DFT results

compound & functional & ε_elec from r2SCAN \\
\hline
alpha-B2O3 & r2SCAN & 2.69 \\